## NaTl-type LiGa, cell and coordinates from the r²SCAN meta-GGA
r2SCAN+SOC + Boltzmann transport with a constant relaxation time results
remark: the same calculation in r2SCAN missed its lab check on Hall coefficients for a constant mean free path; may not be converged
ordinary Hall coefficient R_0 in the weak-field limit at 295 K (negative for electron-like carriers): 101 ×10⁻¹⁰ m³/C

## the gas-phase dissociation PF2Br⁻ → PFBr⁻ + F
ωB97M-V//ωB97X-D3(BJ) results
remark: not checked against measurements
E_diss at 0 K: 4.81 eV

## rearranged form of bare monoclinic HfO2(001), recoil ejection of Hf from the surface, single trajectory, Hf bonded to 5 O atoms of the slab and 0.92 Å lower than the highest atom, given 15.09 eV of kinetic energy along the outward normal, 1.06 nm² supercell, T = 0 K
r2SCAN molecular dynamics results
remark: may be off, as the trajectory didn't conserve energy well
E_⊥(Hf) at t = 14.41 fs: 12.95 eV
E_⊥(Hf) at t = 26.91 fs: 10.65 eV
E_⊥(Hf) at t = 43.64 fs: 8.41 eV
E_⊥(Hf) at t = 61.62 fs: 6.80 eV
E_⊥(Hf) at t = 79.62 fs: 4.55 eV
E_⊥(Hf) at t = 104.89 fs: 3.19 eV

## bulk MgF2 [P42/mnm], etch reaction MgF2(s) + H2(g) → MgHF(g) + HF(g)
HSE06-D3(BJ)//r2SCAN+rVV10 results
remark: only r2SCAN+rVV10 has a lab check's verdict
total reaction energy per atom removed: 5.74 eV

## clean copper (100) surface, ordered monolayer of the phosphonic acid C11H25O3P (R-PO(OH)2 → RPO3H* + ½ H2, R = undecyl), packing density 3.94 molecules/nm², 1 per supercell
optB88-vdW on rev-vdW-DF2 geometries results
remark: this kind of calculation missed its lab check; such changes were mostly too negative; noisy by about 0.05 eV
change in work function after coating (Δφ): -1.34 eV

## pristine Mo(110), tricarbonyl(cycloheptatriene)molybdenum adsorbed on a full inhibitor layer of acetylacetone (enol) (bound by Hacac → C5H7O2* + ½ H2; 3.3 per nm²), less one molecule per cell,, surface cell area 1.54 nm²
r2SCAN+rVV10 results
nearest-neighbour distance from the molecule's O to surface Mo: 2.09 Å
nearest-neighbour distance from the molecule's C to surface Mo: 2.15 Å
height of the precursor's Mo relative to the undisturbed layer's topmost non-H atom: -0.4 Å
net QTAIM (Bader) charge of the adsorbed species: -1.70 e

## a-In-Zn-O (cation ratio In:Zn = 1:3), O atom (bonded to 4 Zn; 3.48 Å from the defect) at interstitial H (charge +1; as a hydroxyl; nearest metals Zn at 2.4 Å, Zn at 2.4 Å, Zn at 2.5 Å, Zn at 2.9 Å and Zn at 2.9 Å)
r2SCAN results
remark: such values missed their lab check; a learned potential made the glass
¹⁷O quadrupolar coupling constant C_Q: -1.11 MHz
quadrupolar asymmetry parameter η_Q: 0.48

## one Mn atom on suspended single-layer 1H-WSe2 containing one W vacancy, activated state for permeation through the membrane
r2SCAN+rVV10 results
height above the mid-plane of the sheet: 0.06 Å
QTAIM charge of Mn: 0.97 e
local magnetic moment on the Mn atom from Hirshfeld partitioning: 2.71 μB
total spin magnetic moment: 1 μB
closest Mn–Se distance: 2.42 Å
ΔE_def(sheet): 0.23 eV